Al-Cu compound Al3Cu2 (P-3m1) by r2SCAN meta-GGA => density of electronic states g(E) within roughly 0.2 eV on either side of the Fermi level 0.216 states/eV per atom
Ti-Ta-Al compound TiTaAl6 (Cmmm), -1.5% (010) biaxial strain by GGA-PBE => density of electronic states g(E) within roughly 0.2 eV on either side of the Fermi level 0.278 states/eV per atom, strain-induced change in total energy 7.080 meV atom⁻¹, mean in-plane normal stress in the tension-positive convention -4.764 GPa
Ti2SSe3 (P3m1), constrained to the Mo2SSe3 lattice by GGA-PBEsol => density of electronic states g(E) within roughly 0.2 eV on either side of the Fermi level 0.403 states/eV per atom
Ru-Co-Pt-Cu compound RuCoPtCu (P4mm) by WC => density of electronic states g(E) within roughly 0.2 eV on either side of the Fermi level 0.904 states/eV per atom, mean carrier speed at the Fermi energy 3.164 10⁵ m/s, spin polarisation near the Fermi level -18.72 %, largest atomic spin magnetic moment 0.695 μB
LiZr2S4 (lithium zirconium sulfide) (C2/m), -1.2% (100) biaxial strain by vdW-DF-cx => density of electronic states g(E) within roughly 0.2 eV on either side of the Fermi level 0.325 states/eV per atom
NiZnSb (nickel zinc antimonide) (F-43m), uniaxially strained by +1% along [111] by GGA-PBEsol => density of electronic states g(E) within roughly 0.2 eV on either side of the Fermi level 0.373 states/eV per atom, mean carrier speed at the Fermi energy 8.459 10⁵ m/s, strain-induced change in total energy 0.542 meV atom⁻¹, tension-positive uniaxial stress 1.096 GPa
LuYOsCu (F-43m) by r2SCAN meta-GGA => density of electronic states g(E) within roughly 0.2 eV on either side of the Fermi level 0.513 states/eV per atom, mean carrier speed at the Fermi energy 5.965 10⁵ m/s
Zr2CN (P4/mmm) by AM05 => density of electronic states g(E) within roughly 0.2 eV on either side of the Fermi level 0.249 states/eV per atom, mean carrier speed at the Fermi energy 8.095 10⁵ m/s